Simulation summary

dolomite-type SrMgC2O6, +1% equibiaxial strain in (0001) by r²SCAN+D3(BJ) → lowest zone-center optical phonon frequency (negative if imaginary) 83.67 cm⁻¹, average high-frequency dielectric constant 2.623, polarization-averaged long-wavelength refractive index 1.620, birefringence Δn (ne − no) -0.172
arsenopyrite-type RuSbS by WC → calculated Eg 0.94 eV
tetragonal BaO2 (I4/mmm), +3% shear strain between [001] and [110] by HSE06 hybrid DFT → calculated lowest direct bandgap 3.797 eV, E(ε) − E(0) 1.501 meV/atom, shear stress 1.000 GPa
cubic aluminium nitride (Fm-3m) by r2SCAN meta-GGA → a 4.034 Å, theoretical density 4.149 g/cm3, ⟨dNN⟩ 2.017 Å, average distance from Al to its 6 nearest neighbors 2.017 Å [experiment: a = 4.04 Å (rocksalt); AlN (P63mc): density = 3.28 g/cm³ (substrate ceramic)]